Computed values

According to r2SCAN with HSE06 band edges, Ru on Si's site in ZrSiO4 (space group I41/amd) (in the growth that favours it most, with chemical potentials relative to the elements of -1.39 eV for Ru and -7.11 eV for Si) (remark: an unsure finite-size correction; not checked against measurements) has a formation energy with Fermi level at valence band top (charge +4) of -1.41 eV and a formation energy with Fermi level at valence band top (charge -4) of 23.25 eV.
At the DFT-HSE06 level, Pb_C in silicon carbodiimide nitride (Si2CN4) (space group #41) (using elemental reference phases for the atomic chemical potentials) (remark: not checked against measurements) shows a formation energy with Fermi level at valence band top (charge -3) of 17.23 eV.
At the r2SCAN with HSE06 band edges level, Fe_i in bromellite (beryllium oxide) (best-case growth conditions for incorporation, μ_Fe = 0 eV with the elemental standard state as zero) (remark: a lower state may be missing; the defect may not keep this charge in a larger cell; an unsure finite-size correction; not checked against measurements) shows a formation energy with Fermi level at valence band top (charge +5) of -1.61 eV.
At the r2SCAN+rVV10 with HSE06 band edges level, Sn_Sb in ordered AlSb0.75As0.25 (space group #215) (atomically ordered alloy, growth limit most favourable to defect formation, tin and antimony chemical potentials of 0 and -0.48 eV, respectively, measured from the elements) (remark: not converged with the cell's size; not checked against measurements) shows a formation energy with Fermi level at valence band top (charge 0) of 1.03 eV.
According to r2SCAN+rVV10 with HSE06 band edges, Au_As in monoclinic arsenic triselenide (space group #14) (occupying the 4e lattice site, which has 3 selenium nearest neighbours at 2.43 Å on average, grown to best favour this defect, with gold and arsenic chemical potentials of -0.18 eV and -0.34 eV measured from their elemental values) (remark: not checked against measurements) has a formation energy with Fermi level at valence band top (charge +2) of 0.78 eV, a formation energy with Fermi level at valence band top (charge -1) of 2.19 eV, a formation energy with Fermi level at valence band top (charge -2) of 3.60 eV and a formation energy with Fermi level in mid gap of 1.20 eV.
At the r2SCAN with HSE06 band edges level, Mn_Sc in ordered Sc0.125Al0.875N (space group #8) (atomically ordered alloy, growth limit most favourable to defect formation, manganese and scandium chemical potentials of -0.43 and -3.33 eV, respectively, measured from the elements) (remark: the host itself is unstable; the chemical potentials are unsure; not checked against measurements) shows a formation energy with Fermi level at valence band top (charge +2) of -3.52 eV, a formation energy with Fermi level at valence band top (charge +1) of -2.01 eV, a formation energy with Fermi level at valence band top (charge 0) of 0.11 eV, a formation energy with Fermi level at valence band top (charge -1) of 2.99 eV, a formation energy with Fermi level at valence band top (charge -2) of 9.05 eV and a formation energy with Fermi level in mid gap of 0.11 eV.
At the DFT-HSE06 level, Pd_Mo in rhombohedral molybdenum disulfide (using elemental reference phases for the atomic chemical potentials) (remark: a hybrid suits this metal reservoir poorly; not checked against measurements) shows a formation energy with Fermi level at valence band top (charge 0) of 5.22 eV.
According to r2SCAN with HSE06 band edges, Ta_i in ordered In0.5Al0.5P (space group #115) (best-case growth conditions for incorporation, μ_Ta = -1.29 eV with the elemental standard state as zero) (remark: a lower state may be missing; not checked against measurements) has a formation energy with Fermi level at valence band top (charge +2) of 2.89 eV, a formation energy with Fermi level at valence band top (charge +1) of 4.01 eV, a formation energy with Fermi level at valence band top (charge 0) of 5.71 eV, a formation energy with Fermi level at valence band top (charge -1) of 7.89 eV and a formation energy with Fermi level in mid gap of 5.15 eV.
At the r2SCAN+rVV10 with HSE06 band edges level, Bi_S in 1T-hafnium disulfide (space group #164) (dopant-favourable growth limit, (Δμ_Bi, Δμ_S) = (0, -1.85) eV with respect to the elements) (remark: not converged with the cell's size; an unsure finite-size correction; not checked against measurements) shows a formation energy with Fermi level at valence band top (charge +5) of -1.66 eV.
According to r2SCAN+rVV10 with HSE06 band edges, Ce_In in zinc-blende indium phosphide (space group #216) (dopant-favourable growth limit, (Δμ_Ce, Δμ_In) = (-2.79, 0) eV with respect to the elements) (remark: not checked against measurements) has a formation energy with Fermi level at valence band top (charge +1) of 1.82 eV, a formation energy with Fermi level at valence band top (charge 0) of 2.08 eV, a formation energy with Fermi level at valence band top (charge -1) of 4.38 eV and a formation energy with Fermi level in mid gap of 2.08 eV.
At the r2SCAN with HSE06 band edges level, Pb_Al in YAG (YAG) (site 16a, first shell 6 × O at 1.92 Å on average, in the dopant's best-case growth limit, with Pb at -1.39 eV and Al at -6.85 eV versus their elemental reference phases) (remark: not checked against measurements) shows a formation energy with Fermi level at valence band top (charge +1) of -1.18 eV, a formation energy with Fermi level at valence band top (charge 0) of 2.69 eV, a formation energy with Fermi level at valence band top (charge -1) of 6.32 eV and a formation energy with Fermi level in mid gap of 1.95 eV.
At the r2SCAN with HSE06 band edges level, Co_Sr in cubic strontium titanate (space group #221) (dopant-favourable growth limit, (Δμ_Co, Δμ_Sr) = (0, -4.79) eV with respect to the elements) (remark: not converged with the cell's size; not checked against measurements) shows a formation energy with Fermi level at valence band top (charge +3) of -1.27 eV.
According to r2SCAN with HSE06 band edges, Bi_Se in cubic zinc selenide (dopant-favourable growth limit, (Δμ_Bi, Δμ_Se) = (0, -1.7) eV with respect to the elements) (remark: not checked against measurements) has a formation energy with Fermi level at valence band top (charge +2) of 0.83 eV, a formation energy with Fermi level at valence band top (charge +1) of 0.88 eV, a formation energy with Fermi level at valence band top (charge 0) of 1.62 eV, a formation energy with Fermi level at valence band top (charge -1) of 2.93 eV and a formation energy with Fermi level in mid gap of 1.62 eV.
At the r2SCAN with HSE06 band edges + a polaron self-interaction correction level, Nb on Ba's site in tetragonal BaTiO3 (space group P4mm) (in the growth that favours it most, with chemical potentials relative to the elements of -0.14 eV for Nb and -2.29 eV for Ba) (remark: the perfect host is probably unstable at 0 K; not checked against measurements) shows a formation energy with Fermi level at valence band top (charge +2) of -4.15 eV.
At the r2SCAN+rVV10 with HSE06 band edges level, F_S in rock-salt lead sulfide (dopant-favourable growth limit, (Δμ_F, Δμ_S) = (-3.89, -1.34) eV with respect to the elements) (remark: not checked against measurements) shows a formation energy with Fermi level at valence band top (charge +1) of 0.10 eV and a formation energy with Fermi level in mid gap of 0.51 eV.
At the r2SCAN+rVV10 with HSE06 band edges level, Sc on Sb's site in rhombohedral Sb2Te3 (space group R-3m) (in the growth that favours it most, with chemical potentials relative to the elements of -3.28 eV for Sc and 0 eV for Sb) (remark: an unsure finite-size correction; not checked against measurements) shows a formation energy with Fermi level at valence band top (charge 0) of 0.12 eV and a formation energy with Fermi level in mid gap of 0.12 eV.